LaTe3 (#63) was studied in r2SCAN+D4, where its density equals 6.64 g/cm³, its energy above competing phases equals -11 meV/atom and its states at Fermi level equals 0.19 per eV per atom. As measured, it has a density of 6.88 g/cm³ (orthorhombic (pseudotetragonal)).
Within r²SCAN, the (11-222) surface of SrO (P-3m1) (remark: on (1 1 −2 22), C next to Sr, H to O and Sr) is found to have a barrier to splitting gaseous CH4 in r2SCAN of 0.32 eV, a barrier to splitting adsorbed CH4 in r2SCAN of 0.53 eV and a transition-state energy for splitting CH4 in r2SCAN of 0.32 eV.
Within r2SCAN+rVV10, a (210)-oriented surface of PtTlBi (#216) is found to have a surface energy of 0.68 J/m².
Within r²SCAN, a (230)-oriented surface of LiZn2AlS4 (#7) is found to have a surface energy of 0.54 J/m².
Within r2SCAN, without spin-orbit coupling, over all directions, Y2AgGaO5 (#157) is found to have a mean electron effective mass of 0.49 electron masses.
Within r²SCAN, Ca12Hf5GeO24 (#10) is found to have a volume of 12.9 Å³ per atom.
Within r²SCAN, V_Cu (q = 0) in La7Cu6RhO21 (#2) is found to have a change of the net moment by a vacancy of 1 μB.
Within r²SCAN, ordered Hg0.2Cd0.8O (#87) is found to have an elongation of the equilibrium shape of 1.05, a flatness of the equilibrium shape of 1, a mean surface energy of the equilibrium shape of 0.64 J/m², a formation energy of a 5 nm particle of -0.972 eV per atom, a sphericity of the equilibrium shape of 0.81 and a share of the equilibrium shape on {001} of 31 %.
The (001) surface of Ni3Cu2 (I4/mmm) was studied in r²SCAN, where its adsorption energy of whole H2O in r2SCAN equals -0.30 eV.
CsHf4O7N (#8) was studied in HSE06, where its theoretical band gap equals 5.02 eV.
Within an independent-particle absorption spectrum (r2SCAN+rVV10, shifted to HSE06's gap), Be3ReO2(OH)N2 (#6) (gap: HSE06, wavelength: 589, thickness: 500) is found to have a theoretical height of the onset of absorption above the band gap of 1.08 eV, a refractive index at 589 nm of 2.54 and a birefringence at 589 nm of 0.457.
Within r²SCAN, a (010)-oriented surface of Co2VN3 (#44) (remark: on (010), with the saddle 0.78 eV below the gas) is found to have a barrier to splitting gaseous H2O in r2SCAN of 0.00 eV.
Within r2SCAN+rVV10, KTlTe2 (#140) is found to have a formation energy of -0.66 eV per atom.
Within PBEsol, a (103)-oriented surface of HfZrFe4Si2 (#123) (no spin) is found to have a surface energy of 2.82 J/m².
Sr2Mg2Sb2Te (R-3m) was studied in r2SCAN+rVV10, where its net magnetic moment equals 0.00 μB per atom.
Cu3PS4 (I-42m) was studied in r²SCAN, where its theoretical least direct gap equals 1.37 eV.